DFT results

With PBEsol, we obtain for HNiSiZr (P-6m2) a frequency of the lowest-lying optic mode at the zone centre of 84 1/cm and a highest Γ-point phonon frequency without LO–TO splitting of 862 1/cm.

With PBEsol, we obtain for BaO3Ta (Pm-3m) (wavelength: 633, thickness: 200) a b* of 62, a CIE 1976 a,b chroma of 65, a solar absorption efficiency of a flat surface of 42 %, a visible light transmittance of a film 200 nm thick of 3 %, an energy width of the hyperbolic regime of 0.00 eV and an absolute reflectance anisotropy between polarizations at 633 nm of 0 points.

With r²SCAN+rVV10, we obtain for AgGaGeSe4 (I-4) a theoretical density of 5.41 g/cm³ and an E_coh of 3.45 eV/atom. Measurements on AgGaGeSe4 (tetragonal, I-42d) find a density of 5.389 g/cm³ (calculated from X-ray cell).

With PBEsol, we obtain for Ba2GaPt (R3m) a theoretical density of 6.13 g/cm³ and a Fermi-level density of states of 1.02 per eV per atom.

Calculations on Lu2Mo3O12 (Pbcn) with r²SCAN yield a net spin moment of 0.00 μB per atom.

With optB86b-vdW, we obtain for CdI2-type I2Mg a net spin moment of 0.00 μB per atom.

With r²SCAN, we obtain for CsH3Mg (R-3m) a theoretical density of 3.20 g/cm³, an energy above the convex hull of competing phases of -1 meV/atom and an E_coh of 2.21 eV/atom.

Calculations on Au2MgZr (Fm-3m) with PBEsol yield an atomic volume of 18.4 Å3/atom.